First-principles data

| crystal | case | functional | remark | result |
|---|---|---|---|---|
| the gas-phase reaction Mg(OiPr)2 → Mg(OH)(OiPr) + propene | - | ωB97M(2)//PBE0-D3(BJ) | not checked against measurements | enthalpy of activation, ΔH‡, at T = 298 K for one step 261.7 kJ/mol |
| the gas-phase dissociation MoCl3(PMe3) → MoCl2(PMe3) + Cl | - | B2GP-PLYP-D3(BJ)//ωB97X-D3(BJ) | not checked against measurements; a ground state's spin is unsure | BDE(0 K) 3.68 eV |
| O-vacancy defect near the interface of an amorphous HfO2 film on amorphous InGaZn4O7 | layer: amorphous HfO2, distance from interface 2: 3.1 Å, bonded atoms: 3 Hf + 1 Zn | HSE06 | one site in one model; one charge is only metastable; a nearby site is lower; a lower state of another sort isn't counted; not converged with the cell's size; a lower structure may be missing; this method missed its lab check; includes rebonding | vertical CTL (+1 → +2) referenced to the VBM of a-InGaZn4O7 2.44 eV; lattice relaxation energy following the vertical +1 → +2 transition 1.60 eV; ΔQ = (Σ m_i ΔR_i²)^½ between charge states +2 and +1 21.7 amu^½ Å |
| bare Cu(111) | iodoethane adsorbed, 0.88 nm² cell, gas at 10 Pa | transition-state theory on r2SCAN+rVV10 | - | log10(equilibrium coverage) of the molecularly adsorbed species at 250 °C, as a fraction of sites and with reactions neglected -4.2 |